Simulation summary

HSE06 run on β-Ga2Se3 in Cc, Cr substituting for Ga (site 2 of 2), 1 in 12 finished: calculated widest gap in the density of states around EF = 1.274 eV, calculated HOMO-LUMO gap = 1.274 eV, total magnetic moment per cell = 3 μ_B, largest local spin magnetic moment μ_spin = 3.114 μ_B; vs experiment: undoped Ga2Se3 (β, Cc): band gap 1.98 eV (300 K, electrical)
HSE06 run on orthorhombic BaBi2O6 in Fddd, #70, W incorporated on the Bi sublattice (W_{Bi}), on 1 of 8 sublattice sites finished: calculated widest gap in the density of states around EF = 2.092 eV, calculated HOMO-LUMO gap = 0.000 eV; vs experiment: undoped BaBi2O6 (P-31m): optical gap 1.93 eV (diffuse reflectance)
DD-PBE0 run on monoclinic AgNaSe4Y2 in P2/m, #10 finished: calculated widest gap in the density of states around EF = 2.536 eV, calculated HOMO-LUMO gap = 2.536 eV
TASK run on trigonal B3GaN3P in P3m1, #156 finished: calculated widest gap in the density of states around EF = 1.162 eV, calculated HOMO-LUMO gap = 1.162 eV